First-principles data

crystal  space group  theory  result
tetragonal Lu2UO6  P42/mnm  r2SCAN, harmonic  lowest optical phonon at Γ (negative if imaginary) by r2SCAN 70 cm⁻¹; highest phonon at Γ without the LO shift by r2SCAN 744 cm⁻¹; lowest phonon among the waves that double the cell (negative if imaginary) by r2SCAN 41 cm⁻¹; most imaginary phonon (negative, or 0 if there is none) by r2SCAN 0 cm⁻¹; top of the phonon spectrum by r2SCAN 744 cm⁻¹; mean phonon frequency by r2SCAN 311 cm⁻¹
tetragonal Ba2Y2Sc6In4O3  I4/mmm  r2SCAN+rVV10, harmonic  lowest optical phonon at Γ (negative if imaginary) by r2SCAN 42 cm⁻¹; highest phonon at Γ without the LO shift by r2SCAN 471 cm⁻¹; lowest phonon among the waves that double the cell (negative if imaginary) by r2SCAN 16 cm⁻¹; most imaginary phonon (negative, or 0 if there is none) by r2SCAN 0 cm⁻¹; top of the phonon spectrum by r2SCAN 471 cm⁻¹; mean phonon frequency by r2SCAN 181 cm⁻¹
monoclinic La6Ce3N10  C2/m  r2SCAN, harmonic  lowest optical phonon at Γ (negative if imaginary) by r2SCAN 32 cm⁻¹; highest phonon at Γ without the LO shift by r2SCAN 546 cm⁻¹; lowest phonon among the waves that double the cell (negative if imaginary) by r2SCAN 28 cm⁻¹; most imaginary phonon (negative, or 0 if there is none) by r2SCAN 0 cm⁻¹; top of the phonon spectrum by r2SCAN 546 cm⁻¹; mean phonon frequency by r2SCAN 222 cm⁻¹
MgNi2  Fd-3m  r2SCAN, harmonic  lowest optical phonon at Γ (negative if imaginary) by r2SCAN 133 cm⁻¹; highest phonon at Γ without the LO shift by r2SCAN 354 cm⁻¹; lowest phonon among the waves that double the cell (negative if imaginary) by r2SCAN 94 cm⁻¹; most imaginary phonon (negative, or 0 if there is none) by r2SCAN 0 cm⁻¹; top of the phonon spectrum by r2SCAN 354 cm⁻¹; mean phonon frequency by r2SCAN 208 cm⁻¹
Hf3NiPt2  Cmcm  r2SCAN, harmonic  lowest optical phonon at Γ (negative if imaginary) by r2SCAN 76 cm⁻¹; highest phonon at Γ without the LO shift by r2SCAN 201 cm⁻¹; lowest phonon among the waves that double the cell (negative if imaginary) by r2SCAN 22 cm⁻¹; most imaginary phonon (negative, or 0 if there is none) by r2SCAN 0 cm⁻¹; top of the phonon spectrum by r2SCAN 210 cm⁻¹; mean phonon frequency by r2SCAN 123 cm⁻¹
tetragonal Ba3Ge2Si2Te  I-42m  r2SCAN+rVV10, harmonic  lowest optical phonon at Γ (negative if imaginary) by r2SCAN 22 cm⁻¹; highest phonon at Γ without the LO shift by r2SCAN 480 cm⁻¹; lowest phonon among the waves that double the cell (negative if imaginary) by r2SCAN 24 cm⁻¹; most imaginary phonon (negative, or 0 if there is none) by r2SCAN 0 cm⁻¹; top of the phonon spectrum by r2SCAN 480 cm⁻¹; mean phonon frequency by r2SCAN 133 cm⁻¹
tetragonal LuB2C2  P4/mbm  r2SCAN, harmonic  lowest optical phonon at Γ (negative if imaginary) by r2SCAN 106 cm⁻¹; highest phonon at Γ without the LO shift by r2SCAN 1373 cm⁻¹; lowest phonon among the waves that double the cell (negative if imaginary) by r2SCAN 85 cm⁻¹; most imaginary phonon (negative, or 0 if there is none) by r2SCAN 0 cm⁻¹; top of the phonon spectrum by r2SCAN 1377 cm⁻¹; mean phonon frequency by r2SCAN 585 cm⁻¹
orthorhombic GeSi2C3  Cmc21  r2SCAN+rVV10, harmonic  lowest optical phonon at Γ (negative if imaginary) by r2SCAN 201 cm⁻¹; highest phonon at Γ without the LO shift by r2SCAN 850 cm⁻¹; lowest phonon among the waves that double the cell (negative if imaginary) by r2SCAN 159 cm⁻¹; most imaginary phonon (negative, or 0 if there is none) by r2SCAN 0 cm⁻¹; top of the phonon spectrum by r2SCAN 943 cm⁻¹; mean phonon frequency by r2SCAN 560 cm⁻¹
Ba3In2O6  R-3c  r2SCAN, harmonic  lowest optical phonon at Γ (negative if imaginary) by r2SCAN 78 cm⁻¹; highest phonon at Γ without the LO shift by r2SCAN 556 cm⁻¹; lowest phonon among the waves that double the cell (negative if imaginary) by r2SCAN 53 cm⁻¹; most imaginary phonon (negative, or 0 if there is none) by r2SCAN 0 cm⁻¹; top of the phonon spectrum by r2SCAN 566 cm⁻¹; mean phonon frequency by r2SCAN 240 cm⁻¹
tetragonal TiIr  -  r2SCAN, harmonic  lowest optical phonon at Γ (negative if imaginary) by r2SCAN 186 cm⁻¹; highest phonon at Γ without the LO shift by r2SCAN 199 cm⁻¹; lowest phonon among the waves that double the cell (negative if imaginary) by r2SCAN -90 cm⁻¹; most imaginary phonon (negative, or 0 if there is none) by r2SCAN -90 cm⁻¹; top of the phonon spectrum by r2SCAN 352 cm⁻¹
tetragonal LaPd4AuSi  P4/mmm  r2SCAN, harmonic  lowest optical phonon at Γ (negative if imaginary) by r2SCAN 68 cm⁻¹; highest phonon at Γ without the LO shift by r2SCAN 299 cm⁻¹; lowest phonon among the waves that double the cell (negative if imaginary) by r2SCAN 27 cm⁻¹; most imaginary phonon (negative, or 0 if there is none) by r2SCAN 0 cm⁻¹; top of the phonon spectrum by r2SCAN 314 cm⁻¹; mean phonon frequency by r2SCAN 135 cm⁻¹
cubic tin(II) sulfide  P213  r2SCAN+rVV10, harmonic  lowest optical phonon at Γ (negative if imaginary) by r2SCAN 53 cm⁻¹; highest phonon at Γ without the LO shift by r2SCAN 254 cm⁻¹; lowest phonon among the waves that double the cell (negative if imaginary) by r2SCAN 27 cm⁻¹; most imaginary phonon (negative, or 0 if there is none) by r2SCAN 0 cm⁻¹; top of the phonon spectrum by r2SCAN 295 cm⁻¹; mean phonon frequency by r2SCAN 152 cm⁻¹